DFT results

Sc6FeAs2 [P-62m] by DFT-r2SCAN => calculated density 4.39 g/cm^3, energy above the convex hull of competing phases 23 meV atom⁻¹, crystal binding energy relative to isolated atoms 4.58 eV per atom, total density of states (TDOS) at EF 0.77 per eV per atom
In3AlN4 [Cm] by DFT-r2SCAN => calculated density 6.26 g/cm^3, energy above the convex hull of competing phases 69 meV atom⁻¹, crystal binding energy relative to isolated atoms 4.16 eV per atom
CaMg [Pm-3m] by DFT-r2SCAN => calculated density 1.71 g/cm^3, energy above the convex hull of competing phases 18 meV atom⁻¹, crystal binding energy relative to isolated atoms 1.98 eV per atom, total density of states (TDOS) at EF 0.78 per eV per atom
Li2Cu2ZrSe4 [C2/m] by DFT-r2SCAN => calculated density 5.20 g/cm^3, energy above the convex hull of competing phases 23 meV atom⁻¹, crystal binding energy relative to isolated atoms 4.03 eV per atom
ZrAs2 [Pnma] by r²SCAN+rVV10 => calculated density 7.01 g/cm^3, energy above the convex hull of competing phases -93 meV atom⁻¹, crystal binding energy relative to isolated atoms 5.02 eV per atom, total density of states (TDOS) at EF 0.12 per eV per atom
MnNi5 [Cmmm] by DFT-r2SCAN => calculated density 8.80 g/cm^3, energy above the convex hull of competing phases 7 meV atom⁻¹, crystal binding energy relative to isolated atoms 4.54 eV per atom, total density of states (TDOS) at EF 0.63 per eV per atom
LaAuTe2 [P-42_1m], NSP calculation by DFT-r2SCAN => calculated density 7.55 g/cm^3, crystal binding energy relative to isolated atoms 4.07 eV per atom
Al2SbAs [P-4m2] by r²SCAN+rVV10 => calculated density 4.03 g/cm^3, energy above the convex hull of competing phases 37 meV atom⁻¹, crystal binding energy relative to isolated atoms 3.72 eV per atom
Y5Mo2O12 [C2/m] by DFT-r2SCAN => calculated density 5.50 g/cm^3, energy above the convex hull of competing phases -34 meV atom⁻¹, crystal binding energy relative to isolated atoms 6.82 eV per atom
Li2MgBr4 [Cmmm] by r²SCAN+rVV10 => calculated density 3.69 g/cm^3, energy above the convex hull of competing phases -1 meV atom⁻¹, crystal binding energy relative to isolated atoms 3.30 eV per atom
chalcopyrite CuAlTe2 by DFT-r2SCAN => calculated density 5.24 g/cm^3, energy above the convex hull of competing phases -35 meV atom⁻¹, crystal binding energy relative to isolated atoms 3.43 eV per atom; vs observed: density = 5.5 g/cm³ (chalcopyrite)
Sn5S6 [C2/m] by r²SCAN+rVV10 => calculated density 4.88 g/cm^3, energy above the convex hull of competing phases 91 meV atom⁻¹, crystal binding energy relative to isolated atoms 3.68 eV per atom, total density of states (TDOS) at EF 0.31 per eV per atom
SrNi2GeAs [I4mm] by DFT-r2SCAN => calculated density 6.61 g/cm^3, energy above the convex hull of competing phases 38 meV atom⁻¹, crystal binding energy relative to isolated atoms 4.21 eV per atom, total density of states (TDOS) at EF 0.62 per eV per atom
SrHfO3 [Pnma] by DFT-r2SCAN => calculated density 7.64 g/cm^3, energy above the convex hull of competing phases -49 meV atom⁻¹, crystal binding energy relative to isolated atoms 6.99 eV per atom; vs observed: density = 7.6 g/cm³ (orthorhombic perovskite)
MnCoAs [Pnma] by DFT-r2SCAN => calculated density 7.87 g/cm^3, energy above the convex hull of competing phases 37 meV atom⁻¹, crystal binding energy relative to isolated atoms 3.90 eV per atom, total density of states (TDOS) at EF 0.25 per eV per atom
rocksalt LiCl by DFT-r2SCAN => calculated density 2.11 g/cm^3, energy above the convex hull of competing phases -2017 meV atom⁻¹, crystal binding energy relative to isolated atoms 3.51 eV per atom; vs observed: density = 2.07 g/cm³ (cubic, 298 K), cohesive energy = 162.6 kcal/mol (298 K)
FeIr5 [Cmmm] by r²SCAN+rVV10 => calculated density 20.41 g/cm^3, energy above the convex hull of competing phases 5 meV atom⁻¹, crystal binding energy relative to isolated atoms 7.21 eV per atom, total density of states (TDOS) at EF 0.76 per eV per atom
fcc CoH by OFR2 => calculated density 8.14 g/cm^3, total density of states (TDOS) at EF 0.53 per eV per atom
Sr3CrN3 [P6_3/m] by DFT-r2SCAN => calculated density 4.33 g/cm^3, energy above the convex hull of competing phases -44 meV atom⁻¹, crystal binding energy relative to isolated atoms 4.30 eV per atom, total density of states (TDOS) at EF 0.12 per eV per atom
CdBe4Te5 [I-4m2] by r²SCAN+rVV10 => calculated density 5.31 g/cm^3, energy above the convex hull of competing phases 34 meV atom⁻¹, crystal binding energy relative to isolated atoms 3.38 eV per atom
ThAu2In [Fm-3m] by DFT-r2SCAN => calculated density 13.49 g/cm^3, energy above the convex hull of competing phases -40 meV atom⁻¹, crystal binding energy relative to isolated atoms 4.49 eV per atom, total density of states (TDOS) at EF 0.48 per eV per atom
Ca3LaCr2Ti2O12 [P1] by r²SCAN+U => calculated density 4.83 g/cm^3, energy above the convex hull of competing phases 14 meV atom⁻¹
Ga8SbAs7 [F-43m] by r²SCAN+rVV10 => calculated density 5.38 g/cm^3, energy above the convex hull of competing phases 19 meV atom⁻¹, crystal binding energy relative to isolated atoms 3.42 eV per atom
Sc3Co2 [C2/m] by DFT-r2SCAN => calculated density 4.64 g/cm^3, energy above the convex hull of competing phases 105 meV atom⁻¹, crystal binding energy relative to isolated atoms 4.44 eV per atom, total density of states (TDOS) at EF 0.60 per eV per atom
Pt5Cu4 [P-3m1] by DFT-r2SCAN => calculated density 16.43 g/cm^3, energy above the convex hull of competing phases 10 meV atom⁻¹, crystal binding energy relative to isolated atoms 5.05 eV per atom, total density of states (TDOS) at EF 0.59 per eV per atom
Hg3BeS4 [I-42m] by r²SCAN+rVV10 => calculated density 6.95 g/cm^3, energy above the convex hull of competing phases 52 meV atom⁻¹, crystal binding energy relative to isolated atoms 2.74 eV per atom
C6O3N6 [P6_3/m] by r²SCAN+D4 => calculated density 1.61 g/cm^3, energy above the convex hull of competing phases 246 meV atom⁻¹
Y2WO6 [P42/mnm] by DFT-r2SCAN => calculated density 6.24 g/cm^3, energy above the convex hull of competing phases 95 meV atom⁻¹, crystal binding energy relative to isolated atoms 6.92 eV per atom; vs observed: Y2WO6 (P21/m): density = 6630 kg/m³
Ta3W13 [Pm-3m] by DFT-r2SCAN => calculated density 18.79 g/cm^3, energy above the convex hull of competing phases 6 meV atom⁻¹, crystal binding energy relative to isolated atoms 8.04 eV per atom, total density of states (TDOS) at EF 0.33 per eV per atom
AsSeS [C2/m] by r²SCAN+rVV10 => calculated density 4.55 g/cm^3, energy above the convex hull of competing phases 108 meV atom⁻¹, crystal binding energy relative to isolated atoms 2.97 eV per atom
InTeS [Pc] by r²SCAN+rVV10 => calculated density 5.49 g/cm^3, energy above the convex hull of competing phases 57 meV atom⁻¹, crystal binding energy relative to isolated atoms 3.24 eV per atom
CuMnVO4 [Cmcm] by r²SCAN+U+rVV10 => calculated density 4.82 g/cm^3, energy above the convex hull of competing phases -2 meV atom⁻¹